1. TiV$_{2}$Cr [P4/mmm], (110)-oriented surface, 4.1 Å slab: DFT (r2SCAN) E$_{surf}$ 2.41 J/m2
2. HfNH [F$\bar{4}$3m], (110)-oriented surface, 10.4 Å slab: DFT (r2SCAN) CBM depth below vacuum 2.42 eV
3. Ga8Sn [I4/mmm], (100) surface, 8.7 Å film: PET-MAD-S 1.6 (machine-learned potential) E$_{surf}$ 0.33 J/m2
4. PbGaBO$_{4}$ [Pnma], $\mathrm{Ge_{Ga}}$, 1-in-4 replacement: mBEEF (remark: doubtful: it includes the strain energy of another functional's geometry) ΔE$_{sub}$ 2.34 eV
5. Cu$_{2}$GeSe$_{2}$Te [Imm2], (010)-oriented surface, 11.9 Å slab: PET-MAD-S 1.6 (machine-learned potential) E$_{surf}$ 0.36 J/m2
6. In3GaTe2Se2 [Pm]: DFT (LDA) (remark: doubtful: it includes the strain energy of another functional's geometry) formation enthalpy -0.37 eV/atom
7. Ba$_{3}$RuSb$_{2}$O$_{6}$ [P$\bar{3}$m1]: DFT (r2SCAN) N(E) within ~0.4 eV of E$_{F}$ 0.305 states/eV per atom
8. Pd$_{13}$Tl$_{9}$ [P$\bar{3}$m1]: GAM N(E) within ~0.4 eV of E$_{F}$ 0.375 states/eV per atom
9. PtMn [P4/mmm]: DFT (r2SCAN) (remark: doubtful: the run may have ended in a false, metastable or unconverged electronic or spin state) N(E) within ~0.4 eV of E$_{F}$ 0.344 states/eV per atom
10. ordered Hf$_{0.4}$Zr$_{0.4}$Ti$_{0.2}$N [I4mm], (110)-oriented surface, 6.7 Å slab: hybrid DFT (HSE06) N(E) within ~0.2 eV of E$_{F}$ 0.296 states/eV per atom
11. Rb$_{2}$AgVSe$_{4}$ [Fddd], (100)-oriented surface, 5.9 Å slab: hybrid DFT (HSE06) CBM depth below vacuum 3.19 eV
12. Ba$_{2}$NiGe [R3m], (11$\bar{2}$0)-oriented surface, 8.5 Å slab: PET-OMat-S (machine-learned potential) E$_{surf}$ 0.40 J/m2